First-principles data

According to HSE06 hybrid DFT, W-for-Zr substitution in a freestanding 1T-phase ZrSe<sub>2</sub> monolayer (remark: such sites, shapes and spins missed their lab check) has a net spin magnetic moment (q = +2) of 0.0 Bohr magnetons, a W–Se bond length to the nearest neighbor (q = +2) of 2.34 angstrom, a Bader charge of the W atom in charge state +2 of 1.61 e, a net spin magnetic moment (q = +1) of 1 Bohr magnetons, a net spin magnetic moment (q = 0) of 2 Bohr magnetons and a W–Se bond length to the nearest neighbor (q = 0) of 2.58 angstrom.